Simulation summary

[HSE06] Lu3Ni2Au (P4/mmm): formation energy per atom = -0.6 eV per atom
[GGA-PBEsol] Al2As2InSb (Immm): formation energy per atom = -0.1 eV per atom
[PET-OMat-S (machine-learned potential)] Al7As5PSb (R3m): formation energy per atom = -0.4 eV per atom
[AM05] C2GePb2Sn (I-4m2): formation energy per atom = 1.0 eV per atom
[GGA-PBEsol] F6LaRb3 (C2/m): formation energy per atom = -3.3 eV per atom
[GGA-PBEsol] Al5Sr2Zn3 (P-4m2): formation energy per atom = -0.2 eV per atom
[OFR2] B6Sc2W (P6/mmm): formation energy per atom = -0.8 eV per atom
[GGA-PBEsol] Ga5In3As8 (P3m1): formation energy per atom = -0.2 eV per atom
[LDA] Al2As3In3Sb2 (R3m) (remark: doubtful: it includes the strain energy of another functional's geometry): formation energy per atom = -0.2 eV per atom
[MACE-MPA-0 (machine-learned potential)] Ag4CaZn (F-43m): formation energy per atom = -0.1 eV per atom
[LDA] MnIr5 (Cmmm) (remark: doubtful: it includes the strain energy of another functional's geometry): formation energy per atom = 0.0 eV per atom
[r²SCAN] Au2Ti3W (P4/mmm): formation energy per atom = -0.3 eV per atom